First-principles data

## Co(PF2)(PF3)* dissociation into Co(PF2)* and PF3* on the Al/Co-terminated CoAl(110) surface
rev-vdW-DF2 results
remark: the saddle has no imaginary mode on a rigid slab; an earlier saddle may be higher
length of the breaking Co-F bond in the transition state: 2.26 Å
Bader charge on the adsorbate in the transition state (net): -0.57 e
ZPE correction to the forward barrier: -0.03 eV